formula & space group & case & method & remark & result \\
\hline
a-HfO$_2$ (6.7 OH/nm²) & - & S atom (bonded to 4 F) of intact adsorbed SF4, coverage 0.84 per nm² & r2SCAN ΔSCF on r2SCAN+rVV10 geometries & not checked against measurements; one small patch, and a learned potential made the glass; less sure, as electrons probably drifted into a level that the hole pulls down & ΔE$_B$(S 2p3/2) relative to S bound to 4 F in SF$_4$(g) -2.43 eV; final-state term of ΔBE(S 2p3/2) vs. gas-phase SF$_4$ (reference S bonded to 4 F) -2.42 eV \\
F-treated OSi2≡Si dangling bond near the interface of the Hf$_{0.5}$Zr$_{0.5}$O$_2$/SiO$_2$ bilayer on Si(001) & - & 0.5 Å into the Si from interface 4, the lower (001) face of Si against SiO2 & HSE06 hybrid DFT & one site in one model; the site was built around H, so may be tight; a lower structure may be missing; not checked against measurements & binding energy of F relative to a free F atom (positive if bound), charge state 0 before and after binding 6.23 eV; binding energy E$_b$ with respect to a free F atom (E$_F$ at the Si VBM, E$_b$ > 0 if bound) 5.98 eV; energy gained on binding a free fluorine atom when the Fermi level lies at silicon mid-gap 6.23 eV; BE relative to gas-phase atomic F (E$_C$ − E$_F$ = 0 in Si, positive = favorable binding) 6.20 eV \\
amorphous In-Ga-Zn-O (In:Ga:Zn = 2:3:1) & - & Ga atom (bonded to 4 O; 3.94 Å from the defect) at an O vacancy with one H 2.9 Å away (charge -1; as H on metal; the missing O was bonded to 2 In and 2 Ga; the metals nearest to the vacant site are Zn at 0.9 Å, In at 2.2 Å, In at 2.4 Å, Ga at 2.6 Å and Zn at 3.4 Å) & r2SCAN meta-GGA & such values missed their lab check; a learned potential made the glass; metals trap two of the electrons, and in HSE06 such forms are almost never as stable as charge +1; the sign means little, as η is near 1 & gallium-71 quadrupolar coupling C_Q -11.9 MHz; electric field gradient asymmetry parameter 0.90 \\
uncovered (110) face of tungsten & - & surface W atom (bonded to H and 10 W; level with the adsorbate-free surface's top heavy atom; one of 2 alike) beside the adsorbed product of the step AlHMe2 → AlMe2* + H*, coverage 0.88 per nm² & r2SCAN ΔSCF on r2SCAN+rVV10 geometries & its lab check passed, but had no case like this; the product may have lower forms & binding energy of the W 4f7/2 photoemission line (zero at the Fermi level, calibrated using one measured line) 31.21 eV; W 4f7/2 binding energy shift relative to the substrate peak -0.18 eV; W 4f7/2 CLS in the initial-state approximation, relative to the substrate peak -0.02 eV; W 4f7/2 core-level shift from the substrate line (final-state part only) -0.16 eV \\
perovskite SrZrO3 with 1 La for Sr and 1 K for Sr in 8 formula units & - & lowest arrangement found, stress-free, space group Pm, pseudocubic axes a ≤ b ≤ c, single domain at 0 K and fixed strain & r2SCAN+rVV10 with PBEsol's Born charges and ε∞ & this method missed its lab check; the cell is polar, so this may be a frozen ferroelectric's response & min. principal dielectric constant (static) 30.5; intermediate principal static dielectric constant 34.1; largest eigenvalue of the static dielectric tensor 36.0 \\
reaction Rh(EtCp)(chd)* → Rh(EtCp)* + chd* on Rh(211) precovered with 7.9 O per nm² & - & 1.78 nm² cell, chd: 1,3-cyclohexadiene & r2SCAN+rVV10//rev-vdW-DF2 & the same calculation in rev-vdW-DF2 missed its lab check on clean surfaces' barriers; the layer rearranges into a higher form than its reference, and a lower one may exist; the slab's lower magnetic state isn't used; it binds differently on the clean surface & TS energy shift, covered minus clean surface, gas-referenced 2.33 eV \\
initially bare NbN(100), after replacing 5.2 N per nm² by 3 Cl each & - & reaction N(surface) + 3 HCl(g) → 3 Cl(surface) + NH3(g), 0.78 nm² cell & rev-vdW-DF2//r2SCAN+rVV10 & not checked against measurements; a rebuilt layer, which a real surface needn't reach; the slab may be too thin & coverage-averaged reaction energy, 0 → this coverage -2.10 eV; ΔE$_r$ averaged over the coverage interval starting at 2.6 nm⁻² and ending at this coverage -1.01 eV \\
corundum (alumina) & - & magnesium–zirconium complex (Mg$_\text{Al}$–Zr$_\text{Al}$), in its lowest form at each charge & r2SCAN meta-GGA & not checked against measurements & E(0/−) - E$_{VBM}$ 5.83 eV; d(E$_T$ − E$_V$)/dp, 0/-1 level 15 meV/GPa; pressure coefficient of E$_C$ − ε(0/-1) 35 meV/GPa \\
GaAs (gallium arsenide) & - & cobalt in an interstitial position, charge +1, spin 1, about Td symmetry, nucleus: Ga with 4 As at 2.45 to 2.46 Å, 8.39 Å from the atom with the most spin, mean of 24 alike & DD-PBE0 on HSE06 geometries & the isotropic part lacks core polarization & ⁶⁹Ga isotropic hyperfine coupling 1.36 MHz; ⁶⁹Ga anisotropic hyperfine parameter b (A∥ = a + 2b) 0.10 MHz \\
gas-phase dissociation PH2(hmds)⁺ → PH(hmds) + H⁺ & - & hmds: bis(trimethylsilyl)amido & ωB97M-V//ωB97X-D3(BJ) & not checked against measurements & fragmentation energy at 0 K 9.08 eV \\
ordered Hf$_{0.5}$Zr$_{0.5}$O$_2$ & Pc & tantalum–vacancy complex (Ta$_\text{Hf}$–Vac$_\text{O}$), polar orthorhombic phase, Hf and Zr in alternate (001) planes, charge 0, spin 1/2, on the O site with 2 Hf and 2 Zr at a mean 2.19 Å, about C1 symmetry, nucleus: O with 2 Hf at 2.03 to 2.13 Å and 1 Zr at 2.16 Å, 3.5 Å from the atom with the most spin & PBEsol on HSE06 geometries & - & ¹⁷O A$_{iso}$ -2.83 MHz; anisotropic ¹⁷O hyperfine coupling constant b (A∥ = a + 2b) -1.52 MHz; e²qQ/h for ¹⁷O 1.10 MHz; N↑ − N↓ in the atom's Voronoi cell 0.017 electrons \\
initially bare Pd(100), after adsorbing 9.9 Cl per nm² & - & reaction Cl(g) → Cl(surface), 1.21 nm² cell & RPBE//r2SCAN+rVV10 & r2SCAN+rVV10 missed its lab check; its electronic state is in doubt; r2SCAN+rVV10's magnetism here may be an artefact & coverage-averaged reaction energy, 0 → this coverage -2.08 eV \\
otherwise H-covered Si(001)-2×1 & - & reaction H2Se(g) → SeH* + H* (dissociative adsorption) at neighbouring atoms of two dimers in one row (bare Si and bare Si), 2.36 nm² cell & r2SCAN+rVV10 & - & Se-Si bond length of the newly formed bond in the product 2.30 Å; H-Si bond length of the newly formed bond in the product 1.49 Å \\
reaction SiH$_4$* + F* → SiH$_3$* + HF* on Si-terminated TaSi$_2$(10$\bar{1}$2) precovered with 15.7 F per nm² & - & 1.53 nm² cell & r2SCAN+rVV10//rev-vdW-DF2 & the same calculation in rev-vdW-DF2 missed its lab check on clean surfaces' barriers; the surface itself rearranges; the layer rearranges into a lower form than its reference; an adsorbed state may be short-lived; it may split as it lands; the layer rearranges into a higher form than its reference, and a lower one may exist; the layer has a lower arrangement that the search missed; the search may have missed a lower arrangement of the layer; may include a further rebuilding of the surface; a lower path, on which other bonds change too, may exist & E$_a$ relative to separately adsorbed reactants 3.29 eV \\
4H-silicon carbide & - & fluorine–gallium complex (F$_\text{C}$–Ga$_\text{Si}$), 4H polytype, charge +1, spin 1/2, on the hexagonal site of Si and the quasi-cubic site of C, about C1 symmetry, nucleus: Ga with 3 C at 1.94 to 1.95 Å, part of the defect, 3.44 Å from the atom with the most spin & PBEsol on HSE06 geometries & this charge is never the stable one; the isotropic part lacks core polarization & ⁶⁹Ga isotropic hyperfine coupling 57.0 MHz; ⁶⁹Ga anisotropic hyperfine parameter b (A∥ = a + 2b) 22.0 MHz \\
diamond-cubic Ge & Fd-3m & Cu on Ge's site, at the measured lattice, charge 0, spin 1/2, about Cs symmetry, nucleus: Ge with 4 Ge at 2.45 to 2.47 Å, 6.12 Å from the atom with the most spin, mean of 4 alike & DD-PBE0 on HSE06 geometries & probably depends on the cell's size; sensitive to the k-mesh; the isotropic part lacks core polarization & ⁷³Ge isotropic HF parameter a -1.94 MHz; uniaxial part (A∥ − A$_{iso}$)/2 of the Ge-73 hyperfine tensor -0.99 MHz \\
perovskite-type KTaO$_3$ in which niobium replaces 6 of the tantalum atoms in 8 formula units & - & one quasi-random cell, stress-free & DFT (PBEsol) & not checked against measurements & E$_{form}$ from 0.25 perovskite-type KTaO$_3$ and 0.75 perovskite-type KNbO$_3$ 4.6 meV per formula unit \\
reaction Mo(CH2CHCH2)Cp(CO)2* + O* → Mo(cyclo[CCHCHCHCH])(CH2CHCH2)(CO)2* + OH* on Mo(321) precovered with 10.8 O per nm² & - & 1.67 nm² cell & RPBE//rev-vdW-DF2 & an adsorbed state may be short-lived; it may split as it lands & E$_a$ relative to separately adsorbed reactants 2.50 eV \\
amorphous indium-gallium oxide (1:5 In:Ga) & - & Ga atom (bonded to 4 O; 3.20 Å from the defect) at interstitial H (charge -1; as a hydroxyl; nearest metals Ga at 2.6 Å, Ga at 2.6 Å, Ga at 2.8 Å, Ga at 2.8 Å and In at 3.0 Å) & LAK on r2SCAN geometries & such values missed their lab check; a learned potential made the glass; the structure isn't a minimum in HSE06; metals trap two of the electrons, and in HSE06 such forms are almost never as stable as charge +1; includes a lasting rearrangement of the glass & gallium-71 quadrupolar coupling C_Q -16.7 MHz \\
AlN (aluminum nitride) & - & aluminum-on-nitrogen antisite, net spin 1 μB at charge +3 and 0 μB at charge +2, in a metastable form at charge +2 & DD-r2SCAN & one charge is never the lowest (negative U); a lower electronic state was found; such values missed their lab check & E$_{em}$^vert (e⁻ capture, initial q = +3) 2.65 eV; vertical photoionization energy for electron emission from charge state +2 4.41 eV; vertical photoluminescence energy for hole capture at charge +2 2.23 eV; optical ionization energy (vertical) for hole detrapping from charge +3 4.00 eV \\
Mg on Hf's site near the interface of monoclinic HfO2(001) on amorphous SiO2 & - & 1.2 Å into the monoclinic HfO2 from interface 2, at a site bonded to 7 O & TASK & one site in one model; involves a charge at which the stack's own anions bond to each other; the same calculation in HSE06 missed its lab check & spacing of the (q/q−1) and (q+1/q) charge transition levels, U_eff = ε(q/q−1) − ε(q+1/q), at q = +1 -0.31 eV; spacing of the (q/q−1) and (q+1/q) charge transition levels, U_eff = ε(q/q−1) − ε(q+1/q), at q = 0 0.08 eV; spacing of the (q/q−1) and (q+1/q) charge transition levels, U_eff = ε(q/q−1) − ε(q+1/q), at q = -1 0.60 eV \\
2-atom Nb cluster on the bare InP(110) surface & - & lowest form found, including any reaction with the surface & HSE06+D3(BJ)//r2SCAN+rVV10 & the same calculation in r2SCAN+rVV10 missed its lab check; may include a change of the surface itself; an atom lies within the surface; the lowest form lies wholly beneath the top layer; it reacts with the surface, and a lower structure may well be missing & energy released per atom when isolated adatoms aggregate into the cluster (positive if exothermic) 0.43 eV \\
alpha-quartz silica & - & gallium–nitrogen complex (Ga$_\text{Si}$–N$_\text{O}$), in its lowest form at each charge & r2SCAN meta-GGA & the supercell may bias an open shell's anisotropy; depends on the cell's size; not checked against measurements & lowest diagonal component of the elastic dipole tensor in its principal axes, for charge state +1 and a Fermi level at the valence band edge (positive if it swells the crystal) -19.4 eV; intermediate principal value of the elastic dipole tensor (positive = expansive) for charge state +1, Fermi level at the VBM 7.0 eV; elastic dipole tensor, max. principal value (q = +1, E$_F$ at VBM, > 0 for expansion) 11.9 eV \\
hexagonal lanthanum oxide & - & zirconium–hydrogen complex (Zr$_\text{La}$–H$_\text{i}$), charge +2, on the O site with 4 La at 2.37 to 2.45 Å, atom: Zr with 5 O at 2.03 to 2.14 Å and 1 H at 2.51 Å, part of the defect & PBEsol ΔSCF on r2SCAN geometries & such values missed their lab check, which had only other elements & Zr 3d core-level shift with respect to Zr_La in the +1 charge state -0.09 eV \\